Simulation summary

C on O's site next to Ge on Ga's site in beta-Ga2O3 in C2/m (charge 0, spin 1/2, on the Ga site with 4 O at a mean 1.84 Å and the O site with 3 Ga at a mean 1.87 Å, about C1 symmetry, nucleus: Ga with 1 C at 1.93 Å and 5 O at 1.97 to 2.20 Å, 1.93 Å from the atom with the most spin) was studied in DD-PBE0 on HSE06 geometries, where its C$_{Q}$(⁶⁹Ga) equals -53.5 MHz and its net unpaired spin inside the atomic Voronoi polyhedron equals 0.001 electrons.
The (Li$_{Ga}$–Be$_{i}$) defect complex in GaN (charge +1, spin 1/2, about Cs symmetry, nucleus: Ga with 4 N at 1.93 to 1.95 Å, 1.95 Å from the atom with the most spin, mean of 2 alike) was studied in r²SCAN on HSE06 geometries, where its C$_{Q}$(⁶⁹Ga) equals 12.9 MHz and its net unpaired spin inside the atomic Voronoi polyhedron equals -0.008 electrons.